According to r2SCAN+rVV10, isolated Ta atom on a suspended pristine 1T-PtS2 monolayer (in its adsorbed configuration) (remark: the spin state depends on the k-mesh) has a Hirshfeld moment on Ta of 0.14 μ_B and a net spin magnetization of 1 μ_B.
According to r2SCAN+rVV10, one Ta atom on free-standing pristine monolayer 1T-SnS2 (at the transition state for passing through) (remark: the spin state depends on the k-mesh) has a Hirshfeld moment on Ta of 0.05 μ_B and a net spin magnetization of 1 μ_B.